Computed values

Crystal & Space group & Case & Theory & Remark & Voronoi atomic spin population ρ [electrons] \\
\hline
monoclinic HfO2 & P21/c & Zr on Hf's site next to interstitial O, charge +1, spin 1/2, about C1 symmetry, nucleus: Hf with 7 O at 2.05 to 2.26 Å, 3.22 Å from the atom with the most spin & PBEsol on HSE06 geometries & this charge is never the stable one & 0.001 \\
Si & - & gold–sodium defect pair (Au_Si–Na_i), charge +1, spin 1/2, about Cs symmetry, nucleus: Au with 4 Si at 2.42 to 2.49 Å and 1 Na at 2.68 Å, part of the defect, 2.42 Å from the atom with the most spin & PBEsol on HSE06 geometries & the ground state is unsure & 0.124 \\
α-Al2O3 & R-3c & hafnium–silicon defect pair (Hf_Al–Si_Al), charge +1, spin 1/2, about C3 symmetry, nucleus: Hf with 6 O at 2.04 to 2.07 Å, part of the defect, 2.7 Å from the atom with the most spin & r²SCAN on HSE06 geometries & this charge is never the stable one & 0.119 \\
4H-SiC & P63mc & gallium–carbon defect pair (Ga_Si–C_i), 4H polytype, charge 0, spin 1/2, on the quasi-cubic site of Si, about Cs symmetry, nucleus: C with 1 C at 1.28 Å, 2 Si at 1.80 to 1.97 Å and 1 Ga at 2.20 Å, part of the defect and with the most spin, mean of 2 alike & r²SCAN on HSE06 geometries & - & 0.284 \\